Calculated properties

r²SCAN predicts that a neutral fluorine vacancy (6-fold site) in CsCuF3 (cesium copper fluoride) in I4/mcm (calculated in a cell of 30 atoms) has a mean outward displacement of first-shell atoms from the defect site of 0.097 Å and a maximum host-atom displacement of 0.130 Å.
r²SCAN gives a (100) film of Ti2RuSi2 (titanium ruthenium silicide) (roughly 9 angstroms thick, using the ordered phase's crystallographic axes, outermost titanium atoms replaced by vanadium) a vacuum work function of 4.68 eV.
LDA predicts that neutral antisite phosphorus on the aluminum sublattice in Ga2Al2P3Sb in C2 (calculated in a cell of 32 atoms) has a net spin magnetisation per cell of 0.000 Bohr magnetons and a largest single-site spin moment (m_max) of 0.000 Bohr magnetons.
r²SCAN predicts that CsKS (cesium potassium sulfide) in Pnma has a median optical transition energy of 6.434 eV.
HSE06 gives an indium-on-copper substitution in AuCu I (substituted fraction x = 1/16) (remark: doubtful: it relaxed to a cell whose proportions differ from the given one's by over 8%) an average DOS within approximately ±0.4 eV of the Fermi level of 0.241 states/eV per atom.
r²SCAN predicts that the (001) face of intermetallic Zr6NbRh5 in Immm (20.6 Å thick film) has a mean nearest-neighbour distance of 2.795 Å, a slab thickness d between the centres of the outermost atoms of 18.60 Å and a closest atom–atom distance of 2.652 Å.
r²SCAN predicts that the (010) face of Sc2Ge2Te5 in Cm (5.8 Å thick film) has a mean nearest-neighbour distance of 2.778 Å, a slab thickness d between the centres of the outermost atoms of 3.628 Å and a closest atom–atom distance of 2.735 Å.
r²SCAN gives intermetallic Mg6LaCu2 in P4/mmm an a of 4.341 Å and a c of 10.40 Å.
SevenNet-0 (machine-learned potential) predicts that Hf5ZrCO2 in Cm has an E_form of -1.36 eV per atom.
PBEsol predicts that the (010) face of NiGeP3 in Cc (5.3 Å thick film) has a γ_surf of 1.04 J/m².
HSE06+D3(BJ) predicts that V substituting for Mo in W2MoS4Se2 in P-6m2 (1 in 4) has a theoretical widest band gap in the vicinity of the Fermi level of 1.051 eV and a theoretical energy gap between occupied and unoccupied states of 0.000 eV.
HSE06 gives Li4Ba2SrCaBi4 in C2/m a volume per atom of 30.2 Å³ per atom.
TM gives hexagonal ZrP an average DOS within approximately ±0.4 eV of the Fermi level of 0.307 states/eV per atom.
r2SCAN+SOC predicts that the (010) surface of Ta3Mo in Immm (9.2 Å film) has a vacuum work function of 4.78 eV.
PBEsol gives intermetallic Zr15TiCo8 in Imm2 an average DOS within approximately ±0.4 eV of the Fermi level of 1.189 states/eV per atom.
HSE06 gives the (010) face of VWAsP in Pmn2_1 (5.7 Å thick film) a theoretical band gap Eg of 0.00 eV.
PBEsol+DMFT predicts that ZnBi2MnO6 in R3 has a long-time d-shell moment in the paramagnet (maximum over sites) of 2.935 Bohr magnetons and an instantaneous d-shell moment (maximum over sites) of 3.131 Bohr magnetons.
LDA gives MgYNi2Si2 (magnesium yttrium nickel silicide) in P-3m1 (remark: doubtful: it includes the strain energy of another functional's geometry) an E_form of -0.70 eV per atom.
PBEsol predicts that a neutral selenium vacancy in NaInSeTe in Cc (calculated in a cell of 32 atoms) has a theoretical widest band gap in the vicinity of the Fermi level of 1.505 eV and a theoretical energy gap between occupied and unoccupied states of 1.505 eV.
HSE06 predicts that the (11-20) face of intermetallic Ba4PdCuZn2 in P-6m2 (4.5 Å thick film) (remark: doubtful) has an average DOS within approximately ±0.2 eV of the Fermi level of 0.651 states/eV per atom.
HSE06 gives the (001) surface of GaVO4 in C2/m (18.6 Å film) an electron affinity of 4.16 eV.
HISS gives a sheet of InSbSe3 in Cmc21 (1 layer) an E_vac − E_VBM of 5.65 eV.
TM predicts that the (110) surface of TiMn2Al in Fm-3m (4.2 Å film) (remark: doubtful) has a net magnetization of 1.03 μ_B/atom.
HISS predicts that a sheet of SnZnS2 (tin zinc sulfide) in P6_3mc (1 ML) has a theoretical band gap Eg of 1.67 eV.